Calculated properties

* CdPb3Se4 (R-3m, #166): r2SCAN+rVV10 average volume per atom 27.2 A^3/atom